formula & symmetry & case & theory & density of states within about 0.4 eV of the Fermi level [states/eV per atom] \\
\hline
tetragonal AgNi5Se8 & I-4m2, tetragonal & neutral Ag on the Ni site (6-fold site), 28-atom cell & HISS & 0.449 \\
monoclinic SnMoSe4 & Cm, monoclinic & - & rVV10 & 0.541 \\
tetragonal TiNbAl2 & P4/mmm, tetragonal & substitutional Hf on the Nb site, 1 in 8 & rev-vdW-DF2 & 0.653 \\
hexagonal Ti3Sn & - & substitutional Pb on the Sn site, 1 in 6 & r²SCAN+SOC & 1.124 \\
Ti5Si3 & P63/mcm & - & r2SCAN meta-GGA & 0.640 \\
ZrTi4Pt3Si8 & Pm & - & DFT (PBEsol) & 0.539 \\
orthorhombic Y2Al3 & Cmcm, orthorhombic & - & r²SCAN+SOC & 0.613 \\
cubic Ba3MgO & Pm-3m, cubic & substitutional N on the O site, 1 in 8 & DFT (PBEsol) & 0.930 \\